RPBE//rev-vdW-DF2 run on the reaction MoO2F2(g) + (CH3)2NNH2(g) → Mo(s) + 2 HCN(g) + 2 H2O(g) + 2 HF(g) (remark: this method missed its lab check, putting depositions too far uphill) finished: electronic reaction energy = 3.21 eV, reaction free energy with each gas at 1 bar (200 °C) = 0.15 eV, reaction free energy with each gas at 1 bar (300 °C) = -0.44 eV, reaction free energy with each gas at 1 bar (400 °C) = -1.02 eV
rev-vdW-DF2 run on the reaction 1/2 [RuF5]2(g) + 5/4 [AlH(CH3)2]2(g) → Ru(s) + 5/2 Al(CH3)2F(g) + 5/2 HF(g) (remark: this method missed its lab check, putting depositions too far uphill) finished: electronic reaction energy = -6.26 eV, reaction free energy with each gas at 1 bar (200 °C) = -8.66 eV, reaction free energy with each gas at 1 bar (300 °C) = -9.16 eV, reaction free energy with each gas at 1 bar (400 °C) = -9.66 eV